orthorhombic AgCuAl₂ (Pmm2, no. 25); hybrid DFT (HSE06) (remark: doubtful: it includes the strain energy of another functional's geometry); ΔHf -0.07 eV per atom
cubic Hf₄C₃N (Pm3̄m, no. 221); hybrid DFT (HSE06); calculated band gap Eg 0.00 eV
orthorhombic Y₂Mn₃NiGe₄ (C222, no. 21); PET-OMat-S (machine-learned potential); polycrystalline transverse sound velocity 2.773 km/s; ΘD (elastic) 359.2 K
tetragonal WPt₂Cu (P4/mmm, no. 123); DFT (r2SCAN); ΔHf -0.26 eV per atom
monoclinic ordered Sc₀.₅Al₀.₅N (C2/m, no. 12), uniaxial strain ∥ [100]: +1%; PBEsol on HSE06 bands + SOC; directionally averaged electron mobility at 300 K 272.7 cm² V⁻¹ s⁻¹; electron mobility parallel to the applied stress at 300 K 322.3 cm² V⁻¹ s⁻¹; average electron mobility perpendicular to the stress at 300 K 247.9 cm² V⁻¹ s⁻¹; isotropically averaged hole mobility (T = 300 K) 187.2 cm² V⁻¹ s⁻¹; longitudinal hole mobility μh (along the stress, T = 300 K) 141.4 cm² V⁻¹ s⁻¹; average hole mobility perpendicular to the stress at 300 K 210.0 cm² V⁻¹ s⁻¹
hexagonal W₂Ru₃Ir₃ (P6̄m2, no. 187); DFT (LDA); average DOS within approximately ±0.2 eV of the Fermi level 0.497 states/eV per atom
Sc3YAl8 (P3m1); DFT (PBEsol); ΔHf -0.50 eV per atom
rhombohedral Ag₃NO₃S (R3c, no. 161); DFT (r2SCAN); ω_max(Γ) of the simulation cell 1014 cm⁻¹
rhombohedral Mg₂Zn₃Al (R3̄m, no. 166), +1.6% (0001) biaxial strain, out-of-plane dimension fixed; DFT (r2SCAN); lowest zone-centre optic mode frequency (negative when imaginary) 71.93 cm⁻¹
TaNb2Au6Ga3 (Cmmm); DFT (LDA) (remark: doubtful: it includes the strain energy of another functional's geometry); ΔE_mix vs. P4/mmm NbAu₂Ga and P4/mmm TaAu₂Ga -0.643 meV per atom
tetragonal CsInS₂ (I4̄m2, no. 119); DFT (PBEsol); volume per atom 28.6 A^3/atom
TlBiSTe (R3m), on the lattice of KBiSTe; hybrid DFT (HSE06); calculated band gap Eg 1.03 eV
ScAu4Zn (P-1); r2SCAN+D3(BJ)+SOC; average DOS within approximately ±0.4 eV of the Fermi level 0.359 states/eV per atom
orthorhombic Pb₂SnSTe₂ (Imm2, no. 44); rev-vdW-DF2; volume per atom 32.6 A^3/atom
K2NiF4-type Rb₂MgF₄ (I4/mmm, no. 139), uniaxial strain ∥ [100]: +2%; r2SCAN+D3(BJ); energy relative to the unstrained structure 1.310 meV per atom; uniaxial stress (tension positive) 1.522 GPa
cubic RuPtGa₂ (Fm3̄m, no. 225); DFT (LDA); volume per atom 13.5 A^3/atom